## CuAl2 (I4/mcm, #140), free-standing (100) slab, 1.1 nm thick,, 11 atomic layers, Al termination on both faces, as-cut d12 = 1.09 Å to the subsurface Al layer, ordered H overlayer on the top face, coverage 3.5 atoms nm⁻², T = 300 K, I ∥ [001]
r2SCAN results
remark: not checked against measurements; partly reconstructed from the ideal cut
ballistic conductance per width: 11.3 G₀/nm
ballistic conductance per cross-sectional area: 0.796 ×10¹⁵ S/m²
ratio to the bulk's ballistic conductance per area: 0.714
ratio to the bulk's conductivity (at the same constant relaxation time): 0.543
ratio to the clean film's ballistic conductance (along the same crystal direction): 0.849

## reaction SiHCl3* → SiHCl2* + Cl* on Si-terminated PtSi(011) (axes b < a < c) precovered with 3.8 PF3 per nm², in-plane cell area 1.58 nm²
harmonic transition-state theory on rev-vdW-DF2 results
remark: this method missed its lab check on clean surfaces' barriers; the layer has a lower arrangement that the search missed; the barrier may be too high, as the path starts above the reactants' lowest state; the layer rearranges into a higher form than its reference, and a lower one may exist; the saddle is mainly another motion than the bond's breaking; may be too fast, as any rise to the separated fragments isn't counted
log10 of the forward rate constant in s⁻¹ (200 °C): 3.5
log10 of the forward rate constant in s⁻¹ (300 °C): 5.0
log10 of the forward rate constant in s⁻¹ (400 °C): 6.1
log10 of the reaction probability per collision from the gas (300 °C, if the layer doesn't block it): -7.5

## ZnInGaO4 (R3m, #160), Sr-for-Zn substitution, ordered model, charge q = 0, n_def = 1×10²⁰ cm⁻³
HSE06 (partly with r2SCAN force constants) + T-matrix and Boltzmann transport results
remark: the same calculation in r2SCAN missed its lab check; the real, disordered material conducts heat much less well
mean phonon-defect scattering rate from the force-constant change alone (0.5 THz): 0.13 ns⁻¹
mean phonon-defect scattering rate from the force-constant change alone (1 THz): 2.4 ns⁻¹
mean phonon-defect scattering rate from the force-constant change alone (1.5 THz): 29 ns⁻¹
mean phonon-defect scattering rate from the force-constant change alone (2 THz): 66 ns⁻¹
mean phonon-defect scattering rate from the force-constant change alone (3 THz): 60 ns⁻¹
mean phonon-defect scattering rate from the force-constant change alone (4 THz): 38 ns⁻¹

## Ga-Zn-O in the amorphous phase (Ga:Zn at. ratio 1:1), O atom (bonded to 2 Ga and 1 Zn at 1.81 to 2.09 Å), pristine structure from quench run 4
LAK on r2SCAN geometries results
remark: such values missed their lab check; a learned potential made the glass; the sign means little, as η is near 1
quadrupole coupling C_Q of ¹⁷O: -4.12 MHz

## cubic CdTe, Cd antisite on the Te site, charge 0, atom: Cd with 4 Cd at 2.83 to 2.90 Å, part of the defect
PBEsol ΔSCF on r2SCAN geometries results
remark: such values missed their lab check, which had only other elements
core-level Cd 3d binding-energy shift (relative to the perfect crystal): 0.10 eV

## fluorinated monoclinic ZrO2(001), with 7.5 bridging F per nm², surface Zr atom (bonded to 4 O and 2 F, and to Cl of the adsorbate; 0.9 Å below the adsorbate-free surface's top heavy atom) beside reacted SiMe3Cl (split into C3H9Si (on O) and Cl (on Zr)), coverage 0.93 per nm²
r2SCAN+rVV10 results
remark: other products may be lower
shortest bond length Zr-O: 2.05 Å
longest bond length Zr-O: 2.31 Å
shortest bond length Zr-F: 2.11 Å
longest bond length Zr-F: 2.12 Å
bond length Zr-Cl (to the adsorbate): 2.45 Å

## amorphous SiO2 between Mo(110) electrodes with 1.8 more O per nm², O atom (bonded to 1 Si at 1.66 Å and 3 Mo at 2.20 to 2.33 Å; 3.7 Å from the defect's centre; 1.7 Å into the amorphous SiO2 from the electrode's outer plane) at interstitial C (0.3 Å outside the electrode's outer plane) in a stack
PBEsol ΔSCF on r2SCAN geometries results
remark: atoms' shifts narrowly missed their lab check; one small model of the interface; the stack has a lower, rebuilt form; the shift's zero is unsure by a few tenths of an eV
core-level O 1s binding-energy shift (relative to the mean line 3 to 5.5 Å from the metal in the amorphous SiO2 without the defect): -0.45 eV
initial-state part of the O 1s shift (relative to the mean line 3 to 5.5 Å from the metal in the amorphous SiO2 without the defect): 1.09 eV
final-state (screening) part of the O 1s shift (relative to the mean line 3 to 5.5 Å from the metal in the amorphous SiO2 without the defect): -1.54 eV

## HfZrO4 (Pc, #7), Au-for-Hf substitution, spin-polarized, total moment 1 μB at charge state -4 and 0 μB at charge state -5, not the lowest-energy structure but a metastable one at charge state -4
DD-r2SCAN results
remark: one charge is never the lowest (negative U); it has rearranged away from the named sites; an unsure charge correction
transition level above valence band (-4/-5): 4.03 eV
transition level below conduction band (-4/-5): 2.30 eV